Computed values

Br loss from TaBr5* to give TaBr4* and Br* on the Al-terminated (110) facet of Al3Ta already carrying 17.2 H adatoms per nm², 1.4 nm² cell
functional: rev-vdW-DF2
remark: this method missed its lab check on clean surfaces' barriers; the saddle has no imaginary mode on a rigid slab; the surface itself rearranges; the layer rearranges into a higher form than its reference, and a lower one may exist; the search may have missed a lower arrangement of the layer; may include a further rebuilding of the surface; the saddle is mainly another motion than the bond's breaking; it binds differently on the clean surface
ETS(covered) − ETS(clean), both relative to the gas phase: 1.07 eV

cubic Sc2O3 (space group No. 206), F_O-F_O complex, in its lowest form at each charge
functional: DD-r2SCAN
remark: not checked against measurements
Ω_rel at q = 0: 4.9 Å3
minimum dE_f/dε over defect orientations for biaxial tensile strain in the (001) plane, charge state 0: -87 meV/%
upper bound over defect orientations of the formation energy change per unit tensile biaxial strain in the (001) plane, defect charge 0: -23 meV/%
dE_f/dε for uniaxial stress ∥ [110] (ε > 0 in tension, q = 0, min. over orientations): -58 meV/%
highest slope of formation energy vs. tensile strain among defect orientations, uniaxial stress along [110], charge 0: -8 meV/%

decomposition of surface-bound CH3CH to surface-bound CH3C and hydrogen adatom on Ir(100)
functional: harmonic transition-state theory on rev-vdW-DF2
remark: this method missed its lab check on barriers
log10 of the forward rate constant in s⁻¹ at 200 °C: 12.3
log10 of the forward rate constant in s⁻¹ at 300 °C: 12.5
log10 of the forward rate constant in s⁻¹ at 400 °C: 12.6
log10(k_rev/s⁻¹) at 300 °C, per site at unit coverages: 3.8

P21/c ZrO2 with 9.38% of the cations replaced by Ga and 9.38% by V, stress-free, one quasi-random Zr26Ga3V3O64 cell
functional: r2SCAN+rVV10
mean static relative permittivity at constant strain: 22.2
lowest principal static dielectric constant at constant strain: 17.1
intermediate principal static κ at fixed strain: 23.4
largest principal static dielectric constant at fixed strain: 26.1

In-Ga-Zn oxide (amorphous, 2:1:3 metal atomic ratio), O atom (bonded to 2 In, 1 Ga and 1 Zn; 3.04 Å from the defect) at an O vacancy (charge 0; the missing O was bonded to 2 In, 1 Ga and 1 Zn; nearest metals In at 1.7 Å, Zn at 1.9 Å, Ga at 2.1 Å, In at 2.7 Å and Zn at 3.7 Å)
functional: r²SCAN
remark: not checked against measurements; a learned potential made the glass; with the core hole its sign may differ
initial-state O 1s core-level shift (CLS) from the mean O binding energy in the defect-free film: -0.07 eV
initial-state oxygen 1s core-electron binding energy minus that of the same atom without the defect: 0.23 eV

H-passivated Si(111) (one H per top Si) after 5.2 per nm² of H-to-Cl exchange, one impact of a neutral 50 eV Ar atom, incident along the normal, aimed at a point 0.1 Å from the highest Si atom, on a line that passes 0.10 Å from H 1.5 Å above the top and 0.10 Å from Si at the top, slab at 0 K, depths below the host's highest atom, negative above it
functional: r2SCAN molecular dynamics
remark: one trajectory, not a mean
potential energy change ΔV at 0.8 fs along the trajectory: -0.02 eV
potential energy change ΔV at 5 fs along the trajectory: 0.08 eV
potential energy change ΔV at 9.2 fs along the trajectory: 1.00 eV
potential energy change ΔV at 13.4 fs along the trajectory: 5.37 eV
potential energy change ΔV at 17.3 fs along the trajectory: 12.64 eV
potential energy change ΔV at 18.2 fs along the trajectory: 10.80 eV

gaseous Sb(NH2), name: amidoantimony
functional: binary-encounter-Bethe (BEB) theory on G0W0 levels//ωB97X-D3(BJ)
remark: not checked against measurements; a ground state's spin is unsure
electron energy E_max at peak ionization cross section: 57 eV

surface step Si2H6* + F* → SiH3SiH2* + HF* on the Si-terminated TaSi2(10-12) surface carrying 15.7 preadsorbed F per nm², 1.53 nm² cell
functional: RPBE//rev-vdW-DF2
remark: the surface itself rearranges; the layer rearranges into a lower form than its reference; an adsorbed state may be short-lived; the layer has a lower arrangement that the search missed; the search may have missed a lower arrangement of the layer; may include a further rebuilding of the surface
reverse activation energy relative to the separately adsorbed products: 1.93 eV

SiO2 (amorphous, surface OH: 4.1 nm⁻²), band of the O-C stretch of CH3 bonded to O (mixed with the bend of OH bonded to Si; the highest in wavenumber of 3 such; one mode per cell) at the reacting site before the step O-H* + O-Hf(OMe)3* → (O)2Hf(OMe)2* + MeOH (earlier: Hf(OMe)4 monomer binds at O-H and loses OMe as MeOH), 1.5 nm² cell
functional: rev-vdW-DF2
remark: such values missed their lab check in r2SCAN+rVV10; one small patch, and a learned potential made the glass
harmonic frequency ω: 1178 1/cm

antipolar orthorhombic (Pbca) ZrO2 with N on 3.12% of the anion sites and Cl on 3.12% of the anion sites, stress-free, Zr32O60N2Cl2 cell
functional: LDA
remark: not checked against measurements
energy above the polar orthorhombic phase (Pca2_1): -13.2 meV per formula unit

SiC (space group No. 216), F_i at the Si-terminated core of the Lomer dislocation, Burgers vector 1/2⟨110⟩, line along ⟨110⟩, glide plane (001), core structure: 5/7 ring, one defect per 12.3 Å of line
functional: r²SCAN
remark: the crystal between the cell's cores is strongly sheared
nearest-neighbor distance of F in bulk, q = +1: 1.52 angstrom
Löwdin charge of F in the bulk, charge state +1: -0.26 e

bare Cu(111) slab, surface Cu atom (bonded to 9 Cu, and to In of the adsorbate; 0.1 Å below the adsorbate-free surface's top heavy atom; one of 3 alike) beside intact adsorbed InCl3, coverage 1.14 per nm²
functional: PBEsol ΔSCF on r2SCAN+rVV10 geometries
remark: its lab check passed, but had no case like this; at best metastable, as a reacted form is lower
binding energy of the Cu 2p3/2 photoemission line (zero at the Fermi level, calibrated using one measured line): 932.82 eV
Cu 2p3/2 core-level shift with respect to the substrate line: 0.01 eV